OH-terminated amorphous HfO2 (6.7 OH nm⁻²), N atom (in C6H19AlN3; bonded to 2 C and Al, and to Hf of the surface) of reacted Al(NMe2)3 (turned into C6H19AlN3 (with H from the slab, on Hf and O)), areal coverage of 0.84 per square nanometer by PBEsol ΔSCF on r²SCAN+rVV10 geometries (remark: not checked against measurements; one small patch, and a learned potential made the glass; other products may be lower) -> E_b(N 1s) − E_b(1s of N bonded to 2 C and Al in gaseous Al(NMe2)3) 0.10 eV